First-principles data

We ran ωB97M-V/C-PCM//B3LYP-D4 with no outer waters and a literature proton hydration energy on the aqueous equilibrium [Bi(C2H8NO)(OH)(H2O)5]³⁺ ⇌ [Bi(C2H7NO)(OH)(H2O)3]²⁺ + 2 H2O + H⁺ (ligand, in any protonation state: ethanolamine) (remark: the same calculation in ωB97M-V/SMD missed its lab check) and found that its acid dissociation exponent at 25 °C is -8.1.
We ran PBE0-D3(BJ)/SMD//B3LYP-D4 with no outer waters and a literature proton hydration energy on the acid ionization of [Ce(C2H5NO2)(OH)(H2O)5]³⁺ in water to H⁺ and the conjugate base [CeO(C2H5NO2)(H2O)5]²⁺ (ligand, in any protonation state: glycinate) (remark: the same calculation in ωB97M-V/SMD missed its lab check; the method's mean absolute error on like measurements is 4.1 log units) and found that its acid dissociation exponent at 25 °C is -1.1.
When the deprotonation of [Hf(C6H6O7)(H2O)5]²⁺ in water to give [Hf(C6H5O7)(H2O)5]⁺ and H⁺ (ligand, in any protonation state: citrate) is calculated with r²SCAN-D4/SMD//B3LYP-D4 with no outer waters and a literature proton hydration energy (remark: the same calculation in ωB97M-V/SMD missed its lab check; the method's mean absolute error on like measurements is 4.0 log units), the acid dissociation exponent at 25 °C is -3.7.
We ran ωB97M-V/SMD//B3LYP-D4 with 12 explicit outer waters on the acid dissociation [Au(C2HO4)(H2O)] ⇌ [Au(C2O4)(H2O)]⁻ + H⁺ in water (ligand, in any protonation state: oxalate) (remark: this method missed its lab check; the method's mean absolute error on like measurements is 1.6 log units) and found that its acid dissociation exponent at 25 °C is 1.1 and its Δ_rG⦵(25 °C) is 6.2 kJ mol⁻¹.
We ran LC-ωPBE-D3(BJ)/SMD//B3LYP-D4 with no outer waters and a literature proton hydration energy on the ionization equilibrium [TeO2(OH)]⁻ ⇌ H⁺ + [TeO3]²⁻ in water (remark: the same calculation in ωB97M-V/SMD missed its lab check; the method's mean absolute error on like measurements is 4.1 log units) and found that its acid dissociation exponent at 25 °C is 19.4.
When the aqueous-phase conversion of [Mn(HSO4)(H2O)5]⁺ to [Mn(SO4)(H2O)5] with release of H⁺ (ligand, in any protonation state: sulfate) is calculated with LC-ωPBE-D3(BJ)/SMD//B3LYP-D4 with no outer waters and a literature proton hydration energy (remark: the same calculation in ωB97M-V/SMD missed its lab check; the method's mean absolute error on like measurements is 4.1 log units), the acid dissociation exponent at 25 °C is -0.6.
When the aqueous-phase conversion of [Bi(C6H6O7)(H2O)5]⁺ to [Bi(C6H5O7)(H2O)4] with release of H2O and H⁺ (ligand, in any protonation state: citrate) is calculated with PBE0-D3(BJ)/SMD//B3LYP-D4 with no outer waters and a literature proton hydration energy (remark: the same calculation in ωB97M-V/SMD missed its lab check; the method's mean absolute error on like measurements is 4.1 log units), the acid dissociation exponent at 25 °C is -2.4.
When the aqueous-phase conversion of [Co(C2H6O7P2)(H2O)4]⁺ to [Co(C2H5O7P2)(H2O)3] with release of H2O and H⁺ (ligand, in any protonation state: 1-hydroxyethane-1,1-diphosphonate) is calculated with ωB97M-V/SMD//B3LYP-D4 with 12 explicit outer waters (remark: this method missed its lab check; the method's mean absolute error on like measurements is 1.6 log units; a ligand is largely a radical, so the oxidation state is only formal), the acid dissociation exponent at 25 °C is 1.7 and the Δ_rG⦵(25 °C) is 9.8 kJ mol⁻¹.
We ran PBE0-D3(BJ)/SMD//B3LYP-D4 with 12 explicit outer waters on the deprotonation of [Ni(C3H4N2)2(H2O)4]²⁺ in water to give [Ni(C3H4N2)2(OH)(H2O)3]⁺ and H⁺ (ligand, in any protonation state: imidazole) (remark: the same calculation in ωB97M-V/SMD missed its lab check; the method's mean absolute error on like measurements is 2.2 log units) and found that its acid dissociation exponent at 25 °C is 7.4.
When the aqueous equilibrium [Ca(NO3)(H2O)6]⁺ ⇌ [Ca(NO3)(OH)(H2O)4] + H2O + H⁺ (ligand, in any protonation state: nitrate) is calculated with ωB97M-V/SMD//B3LYP-D4 with 12 explicit outer waters (remark: this method missed its lab check; the method's mean absolute error on like measurements is 1.6 log units; a species may have a lower form), the acid dissociation exponent at 25 °C is 14.0 and the Δ_rG⦵(25 °C) is 79.8 kJ mol⁻¹.
When the aqueous-phase conversion of [Co(SO4)(H2O)5]⁺ to [Co(SO4)(OH)(H2O)4] with release of H⁺ (ligand, in any protonation state: sulfate) is calculated with DLPNO-CCSD(T)/CBS//B3LYP-D4 plus ωB97M-V/SMD solvation with no outer waters and a literature proton hydration energy (remark: the same calculation in ωB97M-V/SMD missed its lab check; the method's mean absolute error on like measurements is 4.4 log units), the acid dissociation exponent at 25 °C is -1.1.
We ran r²SCAN-D4/SMD//B3LYP-D4 with 12 explicit outer waters on the aqueous equilibrium [Sc(C3H2O4)(H2O)4]⁺ + H2O ⇌ [Sc(C3H2O4)(OH)(H2O)4] + H⁺ (ligand, in any protonation state: malonate) (remark: the same calculation in ωB97M-V/SMD missed its lab check; the method's mean absolute error on like measurements is 2.6 log units) and found that its acid dissociation exponent at 25 °C is 5.8.